{"formula": "gas-phase ion-pair formation e⁻ + SH(NMe2) → S(NMe2)⁺ + H⁻ + e⁻", "xc": "PBE0-D3(BJ)//ωB97X-D3(BJ)", "remark": "not checked against measurements", "thermochemical onset at 0 K [eV]": 10.04}
{"formula": "Rh(cod)Cp adsorbed on Rh(111) precovered with 10.2 H per nm²", "case": "1.57 nm² cell, cod: 1,5-cyclooctadiene", "xc": "RPBE//rev-vdW-DF2", "remark": "the same calculation in rev-vdW-DF2 missed its lab check on clean surfaces", "formation energy (against Rh(cod)Cp(g)) [eV]": 0.43, "adsorption energy relative to that on the clean surface (positive = destabilized) [eV]": 0.25}
{"formula": "diamond cubic Si", "sg": "Fd-3m", "case": "S on Si's site, charge +1, 1 unpaired electron, no free-carrier scattering", "xc": "PBEsol (partly with r²SCAN force constants) + T-matrix and Boltzmann transport", "remark": "the same calculation in r2SCAN missed its lab check on dopants that give free carriers; leaves out scattering by the defect's spin or reorientation; from a small supercell, whose images affect the defect strongly", "defect concentration for a 10% reduction in lattice thermal conductivity at 300 K [cm⁻³]": 7.3e+18, "defect concentration for a 50% reduction in lattice thermal conductivity at 300 K [cm⁻³]": 1.3e+20}
{"formula": "hexagonal TaN (tantalum nitride)", "sg": "P-6m2, hexagonal", "xc": "optB86b-vdW on r²SCAN geometries", "formation enthalpy [eV/atom]": -1.33, "lab value": "TaN (phase not stated): formation enthalpy = -58.2 kcal/mol (298 K)"}
{"formula": "B2H6 on amorphous Al2O3 with 7.2 OH/nm²", "case": "coverage 0.90 × 10¹⁴ cm⁻², molecular state", "xc": "r²SCAN+rVV10", "remark": "one small patch, and a learned potential made the glass; the surface is metastable, as it has a lower form; at best metastable, as a reacted form is lower in r2SCAN+rVV10", "Bader charge on the adsorbate (net, positive for electron loss) [e]": -0.02, "adsorption-induced vacuum level shift [eV]": 0.11}
{"formula": "isolated system of one neutral nitrogen atom and one neutral platinum atom", "case": "lowest-lying state found, taken as positive with the positive pole at Pt", "xc": "scalar-relativistic r²SCAN", "dipole moment μ at an interatomic distance of 0.2 Å [D]": -0.09, "dipole moment μ at an interatomic distance of 0.25 Å [D]": -0.46, "dipole moment μ at an interatomic distance of 0.3 Å [D]": -0.55, "dipole moment μ at an interatomic distance of 0.35 Å [D]": 0.24, "dipole moment μ at an interatomic distance of 0.4 Å [D]": 0.19, "dipole moment μ at an interatomic distance of 0.45 Å [D]": -0.64}
{"formula": "a-InGaZnO (In:Ga:Zn = 1:1:2)", "case": "Ga atom (bonded to 4 O; 3.60 Å from the defect) at an O vacancy holding one H (charge +1; as H on metal; the missing O was bonded to 1 In, 1 Ga and 2 Zn; nearest metals Zn at 1.9 Å, Zn at 1.9 Å, In at 2.3 Å, Ga at 2.9 Å and Ga at 3.6 Å)", "xc": "r2SCAN", "remark": "not checked against measurements; a learned potential made the glass; without the cell's charged background, about 0.2 eV higher per unit of positive charge; with the core hole its sign may differ", "ΔEB(Ga 1s, initial state) with respect to the pristine-film Ga average [eV]": -0.17, "initial-state ΔBE(Ga 1s) vs. the same atom without the defect [eV]": -0.07}
{"formula": "AlN, layered hexagonal, buckling suppressed by constraint, cation-site dopants Ca (8.33%) and V (4.17%)", "case": "zero pressure, one Al42Ca4V2N48 SQS", "xc": "HSE06 on r²SCAN+rVV10 geometries", "remark": "not checked against measurements", "energy difference from the wurtzite phase, E − E_wurtzite [meV per formula unit]": 189.4}
{"formula": "a bilayer of H-MoSTe (S-Mo-Te from the bottom) on MoSe2 in AbA BaB stacking", "case": "sites lettered from the bottom, anions in capitals, strained to a common lattice", "xc": "HSE06 on r²SCAN+rVV10 geometries", "remark": "not checked against measurements", "computed energy band gap [eV]": 0.90}
{"formula": "180° DW on (10-10) in wurtzite-type Al0.667Mg0.167Hf0.167N", "case": "zigzag inversion domain boundary (IDB*), single random configuration of 216 sites", "xc": "r²SCAN+rVV10", "remark": "not checked against measurements", "domain wall energy per unit area [mJ/m²]": 179, "mean DW migration barrier, planar wall, per step [mJ/m²]": 314}
{"formula": "transfer of C2H5 from adsorbed Al(C2H5) to the Al/Ir-terminated IrAl(110) surface, leaving Al*", "xc": "harmonic transition-state theory on r²SCAN+rVV10//rev-vdW-DF2", "remark": "the same calculation in rev-vdW-DF2 missed its lab check on barriers; a much lower path may exist", "log10(kf/s⁻¹) at 200 °C": -6.0, "log10(kf/s⁻¹) at 300 °C": -2.8, "log10(kf/s⁻¹) at 400 °C": -0.6, "300 °C reverse rate constant per site at unit coverages, log10(k/s⁻¹)": 4.6}
{"formula": "HfO2", "sg": "Pca21", "case": "Y on Hf's site, net spin 1 μB at charge 0 and 0 μB at charge -1", "xc": "DD-r²SCAN", "remark": "the same atoms are lower as another defect; from an extrapolated curve; such barriers missed their lab check, and real ones can be far lower", "ΔEb for hole capture, q = -1 (classical, from potential energy curves along the configuration coordinate) [eV]": 0.00, "ΔEb for h⁺ capture (Marcus), initial charge state -1 [eV]": 0.01}